formula; symmetry; case; method; volume per atom [Å3/atom]
orthorhombic intermetallic Ni₂AuSn; Ama2, #40; pressurized to 4 GPa; HSE06 hybrid DFT; 14.3
WCo2Zn; P4/mmm; -; HSE12; 12.0
tetragonal calcium oxide (CaO₂); I4/mmm, #139; -; DFT-LDA; 11.2
hexagonal Fe₃SiTe₂; P6₃/mmc, #194; -; r2SCAN+rVV10; 18.8